Computed values

formula, system, method, remark, result
"unsupported w-ZnO(0001) film (P6_3mc, 3 cation layers)", "(2×2) cell, F⁻(ads) on the + face, H⁺(ads) on the − face, 2 of each per 36 Å²", r2SCAN+rVV10, not checked against measurements, average Bader charge per cation in cation layer 1 from the P+ surface 1.32 e; average Bader charge per cation in cation layer 2 from the P+ surface 1.27 e; average Bader charge per cation in cation layer 3 from the P+ surface 1.26 e
unsupported (001) nanosheet comprising 6 cationic layers of m-ZrO2 (P21/c), 2x1 slab supercell without adsorbates, r2SCAN+rVV10, not checked against measurements, "layer-averaged cation Bader charge (cation layer 1 from the surface, mean of top and bottom) 2.59 e; layer-averaged cation Bader charge (cation layer 2 from the surface, mean of top and bottom) 2.67 e; layer-averaged cation Bader charge (cation layer 3 from the surface, mean of top and bottom) 2.67 e"
unsupported (-111) nanosheet comprising 5 cationic layers of m-HfO2 (P21/c), "2 × (O → 2 F) per face per cell, cell area 44 Å²", r2SCAN+rVV10, not checked against measurements, "layer-averaged cation Bader charge (cation layer 1 from the surface, mean of top and bottom) 2.70 e; layer-averaged cation Bader charge (cation layer 2 from the surface, mean of top and bottom) 2.65 e; layer-averaged cation Bader charge (cation layer 3 from the surface, mean of top and bottom) 2.66 e"
unsupported (100) nanosheet comprising 6 cationic layers of m-Hf0.5Zr0.5O2 (P21/c), "Hf and Zr ordered in alternating planes, 1 × (O → 2 F) per face per 27 Å² surface cell", r2SCAN+rVV10, not checked against measurements, "avg. cation Bader charge, cation layer no. 1 from higher-vacuum-level surface 2.66 e; avg. cation Bader charge, cation layer no. 2 from higher-vacuum-level surface 2.66 e; avg. cation Bader charge, cation layer no. 3 from higher-vacuum-level surface 2.66 e; avg. cation Bader charge, cation layer no. 4 from higher-vacuum-level surface 2.66 e; avg. cation Bader charge, cation layer no. 5 from higher-vacuum-level surface 2.66 e; avg. cation Bader charge, cation layer no. 6 from higher-vacuum-level surface 2.66 e"